Q: What does r2SCAN+rVV10 give for F replacing O at the 180° (100) DW in tetragonal-phase BaTiO₃ (SrTiO₃-clamped a and b axes, net charge +1 on the defect, crystal coordinates (0.5, 0.5, 0) in the non-polar parent cell, defect density on the wall 1 per 65 Å², wall moving as a whole flat front) (remark: not checked against measurements)?
A: The barrier for the same area of wall without the defect is 0.321 eV.

Task: estimate the LDA on r2SCAN+rVV10 geometries result for Sc replacing Ti at the 180° (100) DW in tetragonal-phase BaTiO₃ (SrTiO₃-clamped a and b axes, net charge -1 on the defect, crystal coordinates (0.5, 0.5, 0.5) in the non-polar parent cell, defect density on the wall 1 per 65 Å², wall moving as a whole flat front) (remark: not checked against measurements; may not be converged with the cell's length).
Answer: barrier for the same area of wall without the defect 0.378 eV